1. intermetallic W$_3$Fe [Cmmm]: r2SCAN meta-GGA DOS at E$_F$ with SOC 0.48 per eV per atom, cohesive energy E$_c$ including the spin-orbit interaction 6.74 eV/atom
2. Ba5In2Sn [I4/mcm]: r2SCAN meta-GGA DOS at E$_F$ with SOC 0.50 per eV per atom
3. ScHfSb (scandium hafnium antimonide) [P4/nmm]: r2SCAN meta-GGA DOS at E$_F$ with SOC 0.82 per eV per atom
4. intermetallic HfFe$_4$In [F$\bar{4}$3m]: r2SCAN meta-GGA DOS at E$_F$ with SOC 1.00 per eV per atom
5. intermetallic Ba$_6$RhPdAu$_2$ [R3]: r2SCAN meta-GGA DOS at E$_F$ with SOC 0.68 per eV per atom
6. intermetallic LaPdBi [P6$_3$/mmc]: r2SCAN+rVV10 DOS at E$_F$ with SOC 0.15 per eV per atom
7. YScPdAu [F-43m]: r2SCAN meta-GGA DOS at E$_F$ with SOC 0.65 per eV per atom
8. Cs$_2$Pb$_2$PaS$_6$ (cesium lead protactinium sulfide) [C2/m]: r2SCAN+rVV10 DOS at E$_F$ with SOC 0.48 per eV per atom
9. Ca$_2$CuIrN$_2$ (calcium copper iridium nitride) [Pmmm]: r2SCAN meta-GGA DOS at E$_F$ with SOC 0.26 per eV per atom, cohesive energy E$_c$ including the spin-orbit interaction 4.70 eV/atom
10. CaMgAu4 [P6/mmm]: r2SCAN meta-GGA DOS at E$_F$ with SOC 0.35 per eV per atom
11. intermetallic Hf$_2$Pt$_3$ [Cmcm]: r2SCAN meta-GGA DOS at E$_F$ with SOC 0.44 per eV per atom, cohesive energy E$_c$ including the spin-orbit interaction 6.66 eV/atom
12. Ba$_2$Sn$_3$Ge$_2$ (barium tin germanide) [C2/m]: r2SCAN meta-GGA DOS at E$_F$ with SOC 0.30 per eV per atom
13. intermetallic W$_2$Ni$_8$Pt [C2/m]: r2SCAN meta-GGA DOS at E$_F$ with SOC 0.75 per eV per atom, cohesive energy E$_c$ including the spin-orbit interaction 5.21 eV/atom
14. intermetallic Cu$_6$Au$_5$In [Cmmm]: r2SCAN meta-GGA DOS at E$_F$ with SOC 0.29 per eV per atom
15. MgNi2-type TaZn$_2$: r2SCAN meta-GGA DOS at E$_F$ with SOC 0.30 per eV per atom, cohesive energy E$_c$ including the spin-orbit interaction 3.65 eV/atom
16. Pd5Sb2 [C2/m]: r2SCAN meta-GGA DOS at E$_F$ with SOC 0.42 per eV per atom
17. CoAuTe2 [R-3m]: r2SCAN meta-GGA DOS at E$_F$ with SOC 0.28 per eV per atom
18. PuWN$_3$ (plutonium tungsten nitride) [Ama2]: r2SCAN meta-GGA DOS at E$_F$ with SOC 0.22 per eV per atom
19. Li2AgBi [F-43m]: r2SCAN meta-GGA DOS at E$_F$ with SOC 0.04 per eV per atom
20. TiCuZnSn [Pmmm]: r2SCAN meta-GGA DOS at E$_F$ with SOC 0.40 per eV per atom
21. Ti8IrPd3 [P4/mmm]: r2SCAN meta-GGA DOS at E$_F$ with SOC 0.57 per eV per atom
22. Cu$_2$TiSb (copper titanium antimonide) [P4/mmm]: r2SCAN meta-GGA DOS at E$_F$ with SOC 0.42 per eV per atom
23. intermetallic HfZrPt [P4/mmm]: r2SCAN meta-GGA DOS at E$_F$ with SOC 0.47 per eV per atom, cohesive energy E$_c$ including the spin-orbit interaction 6.37 eV/atom
24. intermetallic Ti$_3$CrPt$_{12}$ [P4/mmm]: r2SCAN meta-GGA DOS at E$_F$ with SOC 0.53 per eV per atom, cohesive energy E$_c$ including the spin-orbit interaction 5.72 eV/atom
25. AgCrTe$_4$ (silver chromium telluride) [P2/m]: r2SCAN+rVV10 DOS at E$_F$ with SOC 0.33 per eV per atom
26. La1 P2 Pt7 Sb2 [I4/mmm]: r2SCAN meta-GGA DOS at E$_F$ with SOC 0.36 per eV per atom
27. intermetallic Ti$_4$TaZn$_3$ [P4/mmm]: r2SCAN meta-GGA DOS at E$_F$ with SOC 0.59 per eV per atom, cohesive energy E$_c$ including the spin-orbit interaction 3.98 eV/atom
28. intermetallic IrPd$_2$Pt$_3$ [C2/m]: r2SCAN meta-GGA DOS at E$_F$ with SOC 1.45 per eV per atom
29. CaAgAu2Al2 [P-3m1]: r2SCAN meta-GGA DOS at E$_F$ with SOC 0.34 per eV per atom
30. Ir1 N1 Si1 Sr1 [P4/nmm]: r2SCAN meta-GGA DOS at E$_F$ with SOC 0.10 per eV per atom
31. Cu6SnSi [Pmm2]: r2SCAN meta-GGA DOS at E$_F$ with SOC 0.24 per eV per atom
32. intermetallic Y$_2$CuAu$_3$Ga$_4$ [P$\bar{4}$m2]: r2SCAN meta-GGA DOS at E$_F$ with SOC 0.41 per eV per atom